DFT results

* Rb4As3 (Cmcm): r²SCAN+rVV10 shifted to the HSE06 gap theoretical absorption onset energy minus bandgap 0.15 eV, direct optical absorption onset E_onset at 10 μm⁻¹ 0.91 eV, direct absorption coefficient at 589 nm 3.2 per μm, ideal solar cell efficiency for a 0.5 μm thick absorber with direct absorption only 20.7 %
* La2Cu4Zn3Al (P-4m2): r2SCAN E_form -0.28 eV atom⁻¹
* Rh7Pt3 (C2/m): r2SCAN volume-normalized absorption cross section of a small nanosphere in water (400–700 nm) 7.1 μm²/μm³, volume-normalized absorption cross section of a small nanosphere in water (700–1350 nm) 1.5 μm²/μm³
* V4Mo3Cr2 (C2/m): r2SCAN E_form -0.02 eV atom⁻¹
* La3Pd4Ag2 (C2/m): r2SCAN real permittivity ε′ at 633 nm -2.3, ε″(633 nm) 14
* CoPtSb6 (C2/m): r²SCAN+rVV10 spontaneous magnetization 0.048 T, spin polarization of the density of states at the Fermi level 37 %
* Ca2MnGe2 (C2/m): r2SCAN density of states at the Fermi energy 0.24 per eV per atom
* FeTiMoO6 (P42nm): HSE06 theoretical E_g^dir 1.20 eV
* Mg2ZnBi2 (P3m1): HSE06 theoretical E_gap 0.00 eV
* Y2Bi2O (C2/m): r²SCAN+rVV10 density of states at the Fermi level with spin-orbit coupling 0.27 per eV per atom
* La3AsP2 (I4/mmm): r²SCAN+rVV10 d_NN(La–P) 3.01 Å, d_NN(La–As) 3.05 Å
* SrCu2Zn2 (C2/c): r2SCAN theoretical E_gap 0.00 eV
* Ba6RhIn (C2/m): r²SCAN+rVV10 orbital-resolved DOS at E_F for Ba 5d (eV⁻¹ per Ba atom) 0.63, orbital-resolved DOS at E_F for Rh 4d (eV⁻¹ per Rh atom) 0.095, orbital-resolved DOS at E_F for In 5s (eV⁻¹ per In atom) 0.024, orbital-resolved DOS at E_F for In 5p (eV⁻¹ per In atom) 1.06
* Y12Cu5Al (Immm): r2SCAN bandwidth of hyperbolic dispersion 0.00 eV, absorptive part ε_2 of the interband dielectric function averaged from 800 to 2500 nm 42
* Sc4GaBiN (Cmcm): r2SCAN principal EFG component V_zz at the Ga site -1.78 ×10²¹ V/m², Ga-site field-gradient asymmetry parameter 0.13, abs(C_Q) for Ga 7.37 MHz, Ga NQR frequency ν_NQR (highest line) 3.70 MHz, principal EFG component V_zz at the Bi site -9.39 ×10²¹ V/m², Bi-site field-gradient asymmetry parameter 0.46
* Ag2TaSe4 (P-42m): r²SCAN+rVV10 reflectivity (450 nm) 28 %, reflectivity (550 nm) 18 %, reflectivity (633 nm) 16 %, reflectivity (650 nm) 16 %
* VNiPt (Pmmn): r2SCAN interband imaginary permittivity ε″ at 0.5 eV 41, interband imaginary permittivity ε″ at 0.75 eV 35, interband imaginary permittivity ε″ at 1 eV 32, interband imaginary permittivity ε″ at 1.25 eV 39, interband imaginary permittivity ε″ at 1.5 eV 38, interband imaginary permittivity ε″ at 2 eV 35
* Y5Al3 (I4/mcm): r2SCAN bare plasma frequency ω_pl 2.34 eV, √⟨v_F²⟩ 2.76 ×10⁵ m/s, λ × ρ_0 26.6 ×10⁻¹⁶ Ω m², ω_p,min 1.76 eV, Drude plasma energy (maximum over directions) 3.20 eV, resistivity–mean free path product along the best axis 15.1 ×10⁻¹⁶ Ω m²
* Fr2LiLaI6 (Fm-3m): r²SCAN+rVV10 shifted to the HSE06 gap direct optical absorption onset E_onset at 10 μm⁻¹ 4.43 eV, direct absorption coefficient at 589 nm 0.00 per μm, ideal solar cell efficiency for a 0.5 μm thick absorber with direct absorption only 0.0 %
* La2Rh3PtIn2 (P3m1): r2SCAN reflectivity (450 nm) 51 %, reflectivity (550 nm) 54 %, reflectivity (633 nm) 54 %, reflectivity (650 nm) 54 %
* Au3Zn2Al (Cmmm): r2SCAN unscreened free-carrier plasma energy ħω_p 8.53 eV, minimum Drude plasma frequency over polarization directions 8.38 eV, lowest plasmon excitation energy 15.31 eV, plasmonic FOM (−Re ε/Im ε) at 633 nm 0.75, fraction of incident sunlight absorbed by an opaque specimen 22 %, luminous transmittance T_lum for a 10 nm thin film 17 %
* Sr2ScTeO6 (R-3): r2SCAN perceptual lightness L* 39, a* -1, color parameter b* -10, CIELAB chroma 10
* KSn2Br5 (I4/mcm): r²SCAN+rVV10 m_e* 0.43 m₀
* BiCu3O2(SeO3)2I (Pmmn): r²SCAN+U+rVV10 cell volume per atom 15.1 Å³ per atom